{"compound": "KPt2S3", "space_group": "R-3m", "system": "S vacancy", "method": "DFT-HSE06", "E(+1/0) - E_VBM [eV]": 0.33, "E_CBM - E(+1/0) [eV]": 1.78, "E(0/-1) - E_VBM [eV]": 1.88, "E_CBM - E(0/-1) [eV]": 0.24}
{"compound": "Al5As3S3", "space_group": "Pmm2", "system": "S on the Al site, 1a position with (x, y, z) = (0, 0, 0)", "method": "r²SCAN with HSE06 band edges", "zero-phonon line (ZPL) for hole capture at q = -1 [eV]": 1.21, "lattice relaxation energy for hole capture by the -1 charge state [eV]": 0.24, "average vibrational quantum for hole capture by a center of charge -1 [meV]": 37, "S (Huang–Rhys, lower bound) for h⁺ capture at q = -1": 6.5, "classical hole capture barrier from the configuration coordinate diagram (initial charge -1) [eV]": 0.98, "vertical emission energy for radiative hole capture by the -1 state [eV]": 0.97}
{"compound": "HfTi3O8", "space_group": "P-1", "system": "interstitial H", "method": "DFT-HSE06", "E(+1/0) - E_VBM [eV]": 3.35, "E_CBM - E(+1/0) [eV]": 0.71}
{"compound": "CDy2N2O2", "space_group": "P-3m1", "system": "(0001) face, top layer O, then Dy, from the bulk band edges", "method": "DFT-HSE06", "remark": "4f levels left out", "conduction band minimum below the vacuum level [eV]": 1.6}